First-principles data

With SevenNet-0 (machine-learned potential), we obtain for a V_P^× center in monoclinic InPRb in C2/m (36-site supercell, all Δμ = 0 relative to the elemental phases) a defect formation enthalpy ΔHf of 1.14 eV.
Calculations on a neutral Ni vacancy in NiAg2Cu5 in Pmmm (32-atom cell, from the pure elements) with r2SCAN+rVV10 yield a defect formation enthalpy ΔHf of 1.21 eV.
With vdW-DF2, we obtain for a Se_S^× center (site 2 of 2) in trigonal ordered WS0.5Se1.5 in P3m1 (48-site supercell, all Δμ = 0 relative to the elemental phases) (remark: doubtful: it includes the strain energy of another functional's geometry) a defect formation enthalpy ΔHf of 0.83 eV.
Calculations on an Ag_P^× center in monoclinic AgCd3PS6 in Cc (44-site supercell, all Δμ = 0 relative to the elemental phases) with r²SCAN yield a defect formation enthalpy ΔHf of 3.49 eV.
Calculations on a neutral Si-on-Fe antisite (14-fold site) in Fe12B5Si in Immm (36-atom cell, from the pure elements) with HSE06 (remark: doubtful: it includes the strain energy of another functional's geometry) yield a defect formation enthalpy ΔHf of 1.21 eV.
Calculations on a V_Al^× center in tetragonal AlAu2GaY in P4/nmm (30-site supercell, all Δμ = 0 relative to the elemental phases) with LDA (remark: doubtful: it includes the strain energy of another functional's geometry) yield a defect formation enthalpy ΔHf of 2.59 eV.
With PET-OMat-S+D3(BJ) (machine-learned potential), we obtain for a V_B^× center (site 5 of 7) in monoclinic AsB7P4Sb2 in Cm (28-site supercell, all Δμ = 0 relative to the elemental phases) a defect formation enthalpy ΔHf of 1.17 eV.
Calculations on a neutral Ca-on-Al antisite in CaCuZnAl in R3m (32-atom cell, from the pure elements) with LDA yield a defect formation enthalpy ΔHf of 1.72 eV.
With r²SCAN, we obtain for a V_O^× center (next to 1 Bi and 3 Pb) in monoclinic BiFO2Pb in P21/m (30-site supercell, all Δμ = 0 relative to the elemental phases) a defect formation enthalpy ΔHf of 3.84 eV.
With PET-MAD-S 1.6 (machine-learned potential), we obtain for a V_La^× center in tetragonal AgCuGe2La in I-4m2 (25-site supercell, all Δμ = 0 relative to the elemental phases) a defect formation enthalpy ΔHf of 4.24 eV.
With PET-OMat-S+D3(BJ) (machine-learned potential), we obtain for a V_As^× center (site 4 of 6) in monoclinic Al6As6GaSb in Cm (42-site supercell, all Δμ = 0 relative to the elemental phases) a defect formation enthalpy ΔHf of 3.31 eV.
Calculations on a v_Si^× center in hexagonal CSiV2 in P63/mmc (32-site supercell, all Δμ = 0 relative to the elemental phases) with r²SCAN yield a defect formation enthalpy ΔHf of 1.65 eV.
Calculations on a neutral Zn vacancy (next to 3 Pd and 9 Zn) in PdZn5 in P-62m (36-atom cell, Pd-rich) with HSE06 (remark: doubtful: it includes the strain energy of another functional's geometry) yield a defect formation enthalpy ΔHf of 0.60 eV.
With rMS-RPBEl, we obtain for a V_F^× center (3-fold site) in orthorhombic AgF8GaNi2 in Cmmm (24-site supercell, all Δμ = 0 relative to the elemental phases) (remark: doubtful: it includes the strain energy of another functional's geometry) a defect formation enthalpy ΔHf of 4.47 eV.
With AM05, we obtain for a V_Zr^× center (next to 3 C and 3 N) in rhombohedral C4N3OZr8 in R-3m (32-site supercell, all Δμ = 0 relative to the elemental phases) (remark: doubtful: it includes the strain energy of another functional's geometry) a defect formation enthalpy ΔHf of 6.42 eV.
Calculations on a V_Rh^× center in rhombohedral Ca2Rh3Zn in R-3m (24-site supercell, all Δμ = 0 relative to the elemental phases) with HSE06 (remark: doubtful: it includes the strain energy of another functional's geometry) yield a defect formation enthalpy ΔHf of 1.41 eV.
Calculations on a V_Si^× center (3-fold site) in trigonal AlSi2Y in P-3m1 (32-site supercell, all Δμ = 0 relative to the elemental phases) with r²SCAN (remark: doubtful) yield a defect formation enthalpy ΔHf of -0.22 eV.
Calculations on a V_Pt^× center (site 1 of 3) in rhombohedral Pt4Yb3 in R-3 (28-atom host supercell, Yb-rich regime) with PET-OMat-S (machine-learned potential) yield a defect formation enthalpy ΔHf of -0.53 eV.
Calculations on a neutral Cu-on-In antisite in TiCu9In2 in C2/m (36-atom cell, from the pure elements) with LDA (remark: doubtful: it includes the strain energy of another functional's geometry) yield a defect formation enthalpy ΔHf of 0.76 eV.
Calculations on an Y_i^× center in monoclinic CFe2Ge2ScY in Cm (28-site supercell, all Δμ = 0 relative to the elemental phases) with r²SCAN yield a defect formation enthalpy ΔHf of 4.27 eV.
Calculations on a S_i^× center in rhombohedral Cd6S5Se in R3 (24-site supercell, all Δμ = 0 relative to the elemental phases) with rev-vdW-DF2 (remark: doubtful: it includes the strain energy of another functional's geometry) yield a defect formation enthalpy ΔHf of 1.30 eV.
With r²SCAN, we obtain for a V_P^× center in hexagonal NiPY in P63/mmc (36-site supercell, all Δμ = 0 relative to the elemental phases) a defect formation enthalpy ΔHf of 4.64 eV.
With PET-OMat-S (machine-learned potential), we obtain for a K_i^× center in tetragonal AsCaK in P4/nmm (24-site supercell, all Δμ = 0 relative to the elemental phases) a defect formation enthalpy ΔHf of 0.80 eV.
Calculations on a Zn_i^× center in monoclinic ordered Mg0.75Zn0.25O in C2/m (32-site supercell, all Δμ = 0 relative to the elemental phases) with r²SCAN yield a defect formation enthalpy ΔHf of 5.83 eV.
With MACE-MPA-0 (machine-learned potential), we obtain for a V_S^× center (site 2 of 2) in tetragonal Cd3S4Se2Zn3 in P-4m2 (24-site supercell, all Δμ = 0 relative to the elemental phases) a defect formation enthalpy ΔHf of 2.74 eV.
With r2SCAN+rVV10, we obtain for a Se_Te^× center in trigonal PtSe2Te2Zr in P-3m1 (24-site supercell, all Δμ = 0 relative to the elemental phases) a defect formation enthalpy ΔHf of -0.05 eV.
Calculations on a V_Hf^× center (next to 4 Hf and 12 Zn) in trigonal Hf3ScZn8 in P3m1 (36-site supercell, all Δμ = 0 relative to the elemental phases) with r²SCAN yield a defect formation enthalpy ΔHf of 1.83 eV.
Calculations on a H_i^× center in tetragonal As2Ni4SbSr in P4/mmm (32-site supercell, all Δμ = 0 relative to the elemental phases) with SOGGA (remark: doubtful: it includes the strain energy of another functional's geometry) yield a defect formation enthalpy ΔHf of 0.08 eV.
Calculations on an Al_Au^× center in tetragonal Al2AuBaGe in I4mm (25-site supercell, all Δμ = 0 relative to the elemental phases) with r²SCAN yield a defect formation enthalpy ΔHf of 1.33 eV.
Calculations on a N_i^× center in trigonal Fe8Nb3Y in P3m1 (36-site supercell, all Δμ = 0 relative to the elemental phases) with r2SCAN+rVV10 (remark: doubtful: it includes the strain energy of another functional's geometry) yield a defect formation enthalpy ΔHf of -1.50 eV.
Calculations on a neutral Se vacancy in In2Se in P63/mmc (24-atom cell, In-rich) with r²SCAN yield a defect formation enthalpy ΔHf of 1.09 eV.
With PBEsol, we obtain for an In_Te^× center (next to 1 Ga and 5 In) in tetragonal ordered In0.625Ga0.375Te in I4/mmm (32-site supercell, all Δμ = 0 relative to the elemental phases) a defect formation enthalpy ΔHf of 0.90 eV.